First-principles data

At the r²SCAN level, the Ca-La-Pt compound Ca3LaPt8 in #156 shows a small-sphere absorption in water over the 400–700 nm range of 16 μm²/μm³ and a small-sphere absorption in water over the 700–1350 nm range of 4.6 μm²/μm³.
At the r²SCAN level, Y2Ni2Si (yttrium nickel silicide) in #15 shows a small-sphere absorption in water over the 400–700 nm range of 19 μm²/μm³ and a small-sphere absorption in water over the 700–1350 nm range of 5.3 μm²/μm³.
According to r²SCAN, the Pd-Pt-Ag compound PdPt4Ag4 in #139 has a small-sphere absorption in water over the 400–700 nm range of 18 μm²/μm³ and a small-sphere absorption in water over the 700–1350 nm range of 4.5 μm²/μm³.
At the r²SCAN level, Chevrel-phase TbMo6S8 shows a small-sphere absorption in water over the 400–700 nm range of 7.9 μm²/μm³ and a small-sphere absorption in water over the 700–1350 nm range of 1.2 μm²/μm³.
At the r²SCAN level, LiAcAgGe2 (lithium actinium silver germanide) in #119 shows a small-sphere absorption in water over the 400–700 nm range of 15 μm²/μm³ and a small-sphere absorption in water over the 700–1350 nm range of 8.1 μm²/μm³.
At the r²SCAN level, the Mg-Zn compound Mg15Zn in #187 shows a small-sphere absorption in water over the 400–700 nm range of 4.1 μm²/μm³ and a small-sphere absorption in water over the 700–1350 nm range of 1.0 μm²/μm³.
According to r²SCAN, the Fe-Co compound Fe3Co4 in #166 has a small-sphere absorption in water over the 400–700 nm range of 15 μm²/μm³ and a small-sphere absorption in water over the 700–1350 nm range of 5.1 μm²/μm³.
According to r²SCAN, the Ba-La-Cu compound Ba2LaCu6 in #191 has a small-sphere absorption in water over the 400–700 nm range of 23 μm²/μm³ and a small-sphere absorption in water over the 700–1350 nm range of 6.6 μm²/μm³.
At the r²SCAN level, the Ti-Cu-Zn compound Ti4CuZn3 in #123 shows a small-sphere absorption in water over the 400–700 nm range of 16 μm²/μm³ and a small-sphere absorption in water over the 700–1350 nm range of 7.0 μm²/μm³.
According to r²SCAN, Ag2Au2Ge (silver gold germanide) in #12 has a small-sphere absorption in water over the 400–700 nm range of 16 μm²/μm³ and a small-sphere absorption in water over the 700–1350 nm range of 3.6 μm²/μm³.
At the r2SCAN+rVV10 level, La2GeSe in Pmmn shows a small-sphere absorption in water over the 400–700 nm range of 15 μm²/μm³ and a small-sphere absorption in water over the 700–1350 nm range of 7.2 μm²/μm³.
According to r²SCAN, the Y-Au-In compound YAuIn5 in #123 has a small-sphere absorption in water over the 400–700 nm range of 12 μm²/μm³ and a small-sphere absorption in water over the 700–1350 nm range of 3.7 μm²/μm³.